Q: What does DFT-r2SCAN give for rhombohedral barium metatitanate (R3m) (+1% isotropic strain within the (10-10) plane)?
A: The computed minimum direct band gap is 3.134 eV.
As measured, unstrained BaTiO3 (tetragonal, P4mm) has a smallest direct gap of 3.05 eV (single crystal, 298 K, from k^2 extrapolation, optical absorption edge).

Q: What does DD-PBE0 give for Rb2PtH4 (I4/mmm) (on the lattice of K2PtH4)?
A: The computed minimum direct band gap is 5.285 eV.

Task: estimate the r2SCAN0 result for ordered Cd0.5Zn0.5SnSb2 (I-4) (at 4.5 GPa).
Answer: computed minimum direct band gap 1.522 eV

Task: estimate the DFT-HSE06 result for sphalerite (zinc monosulfide) (sheared by +2.25% between the [110] and [001] axes).
Answer: computed minimum direct band gap 3.228 eV, strain energy per atom 1.517 meV per atom and shear stress component 1.081 GPa
As measured, unstrained ZnS (zincblende, F-43m) has a band gap of 3.7 eV (300 K).

Q: What does HSE03 give for HfSiO4 (hafnium(IV) silicate) (I41/amd)?
A: The computed minimum direct band gap is 7.329 eV.

Q: What does r2SCAN+rVV10 give for La2O2Se (lanthanum oxyselenide) (I4/mmm)?
A: The computed minimum direct band gap is 2.993 eV.

Task: estimate the CAM-B3LYP result for In4GeSb2Se (I-42m).
Answer: computed minimum direct band gap 2.278 eV

Q: What does evGW0@r2SCAN give for Al2BP2As (P3m1) (-1.5% isotropic strain within the (10-10) plane)?
A: The computed minimum direct band gap is 2.251 eV.